6-cation-layer rutile (P42/mnm) TiO2(101) slab in vacuum, (2×1) surface cell, 2 × (O → NH) substitution per face per 50 Å²
functional: r2SCAN on r2SCAN+rVV10 geometries
remark: not checked against measurements; these methods wrongly put other TiO2 phases below rutile
energy relative to the bulk rutile (P42/mnm) phase and free NH3 and H2O at 0 K: 405.2 meV per cation